Computed values

rhombohedral lanthanum aluminate (#167), substitutional Bi on the Al site, total magnetization (μB): 0 for q = +2, 1 for q = +1 / HSE06 (remark: one charge is never the lowest (negative U); such energies were too low in their lab check) / Eem for electron capture at q = +2 (vertical, if radiative): 1.00 eV / vertical absorption energy for exciting an electron from the defect at charge +1 to the conduction band: 3.70 eV / vertical emission energy for recombination of a valence band hole with the defect in charge state +1: 1.76 eV / vertical valence-band-to-defect transition energy, initial charge +2: 4.46 eV
alpha-quartz SiO₂, C_{O}–F_{O} pair, total magnetization (μB): 0 for q = +3, 1 for q = +2 / HISS (remark: one charge is never the lowest (negative U); the pair isn't bound at some charges; an unsure charge correction; such values missed their lab check) / Eem for electron capture at q = +3 (vertical, if radiative): 5.59 eV / vertical absorption energy for exciting an electron from the defect at charge +2 to the conduction band: 8.96 eV / vertical valence-band-to-defect transition energy, initial charge +3: 3.38 eV
baddeleyite-type HfO₂, Ti_{Hf}–Liᵢ pair, total magnetization (μB): 1 for q = 0, 2 for q = -1 / DD-r²SCAN (remark: such values missed their lab check) / Eem for electron capture at q = 0 (vertical, if radiative): 0.37 eV / vertical absorption energy for exciting an electron from the defect at charge -1 to the conduction band: 2.30 eV
alpha-Al₂O₃ (R3̄c), Te_{O}, net spin moment: 1 μB for charge +3, 0 μB for charge +2, metastable defect configuration for charge +2 / HISS (remark: one charge is never the lowest (negative U); such values missed their lab check) / Eem for electron capture at q = +3 (vertical, if radiative): 3.58 eV / vertical absorption energy for exciting an electron from the defect at charge +2 to the conduction band: 6.90 eV / vertical emission energy for recombination of a valence band hole with the defect in charge state +2: 2.54 eV / vertical valence-band-to-defect transition energy, initial charge +3: 5.86 eV